Simulation summary

formula; space group; theory; C44 [GPa]; νH; polycrystalline longitudinal sound velocity [km s⁻¹]; transverse acoustic velocity vT in polycrystalline form [km s⁻¹]; Debye temperature ΘD from the average sound velocity [K]
Li₂Be₂PAs; P-6m2, #187; PET-OMat-S (machine-learned potential); 18.66; 0.207; 6.225; 3.785; 506.3
ZnAg₅; P4/mmm, #123; PET-OMAD-S (machine-learned potential); 53.89; 0.347; 3.982; 1.929; 255.6
PtPd₂In; P4/mmm, #123; PET-OMAD-S (machine-learned potential); 75.75; 0.357; 4.138; 1.954; 261.3
Hf₂WSb; P4/mmm, #123; PET-OMat-S (machine-learned potential); 48.75; 0.333; 3.891; 1.946; 239.2
Sc₂HfPd; P4/mmm, #123; PET-OMat-S (machine-learned potential); 46.75; 0.316; 4.113; 2.134; 259.5
BaSrS2O8; R-3; MACE-MPA-0+D3(BJ) (machine-learned potential); 35.55; 0.282; 4.319; 2.378; 321.7
RbKMgH4; I4mm; PET-OMAD-S (machine-learned potential); 9.49; 0.194; 4.278; 2.635; 342.5
SrCaSi; F-43m, #216; hybrid DFT (HSE06); 16.51; 0.235; 5.017; 2.951; 300.9